According to PBE0@PBE, YSeH [No. 187] (+1% equibiaxial strain in (0001)) has a calculated minimum direct band gap of 3.455 eV.

At the DFT (LDA) level, Cu2Sb-type dimanganese antimonide shows an electronic density of states near the Fermi level (within about 0.4 eV) of 0.954 states/eV per atom and a largest single-site spin moment (m_max) of 3.066 μ_B. When it is measured, the ordered moment is 3.87 μB (Cu2Sb type, for Mn, site M(II)).

At the rev-vdW-DF2 level, SnReSe4 [P3m1] (at 4 GPa) shows a total magnetic moment per atom of 0.1 Bohr magnetons per atom.

At the DFT-PBEsol level, Nb2CAs MAX phase (+0.75% equibiaxial strain in (0001)) shows an electronic density of states near the Fermi level (within about 0.2 eV) of 0.347 states/eV per atom, an energy difference ΔE with respect to the unstrained lattice of 1.316 meV atom⁻¹ and a mean biaxial stress (tension positive) of 2.371 GPa.

According to PET-OMat-S (machine-learned potential), LiAgB2C2 [No. 164] has a C11 of 561.1 GPa, a C12 of 101.3 GPa, a C13 of 45.81 GPa, a C33 of 176.8 GPa and a C44 of -53.31 GPa.

At the DFT-PBE level, In3AsSb2 [No. 8] (Cm atomic arrangement) shows a lattice constant a of 7.944 Å, a unit-cell parameter b of 13.76 Å, a lattice parameter c of 4.582 Å, a crystal density of 5.377 g/cc and a ⟨dNN⟩ of 2.749 Å.

At the EAM (force field) level, hcp Cu [P63/mmc] shows a C44 of 29.25 GPa.

At the DFT-PBEsol level, silicon dicarbide [No. 164] (-0.5% equibiaxial strain in (0001)) (remark: doubtful; without LO-TO splitting) shows a top zone-centre optical mode of 1175 1/cm.

According to DFT-PBEsol, TaNb2C3 [No. 71] has a volume per atom of 11 Å^3/atom.

According to LDA+U, BST 50/50 [No. 6] (ε_[100] = -1.5%, uniaxial) (remark: doubtful) has a harmonic mean of the directional hole effective masses of 1.226 m₀.

At the rev-vdW-DF2 level, Sr2TiRuO6 [No. 87] (-1.2% equibiaxial strain in (001)) shows an electronic density of states near the Fermi level (within about 0.2 eV) of 0.275 states/eV per atom, a spin polarisation near the Fermi level of -66.56 % and a largest single-site spin moment (m_max) of 1.369 μ_B.

According to SevenNet-0 (machine-learned potential), SnGeSi2O8 [No. 10] has a formation energy per atom of -2.0 eV atom⁻¹.